When CoMo (Pm-3m) is calculated with LDA, the net moment is 0.67 μB/atom.
When Mn5CdTe (P4/mmm) is calculated with r2SCAN, the net moment is 0.00 μB/atom.
We ran PBE+D3(BJ) on V2Sn3S8Se2 (P3m1) (-1.5% (0001) biaxial strain) and found that its net moment is 0.14 μB/atom.
We ran PBEsol on SmNiFeGa2 (I-4m2) (on the lattice of SmNiFeSn2) and found that its net moment is 1.58 μB/atom.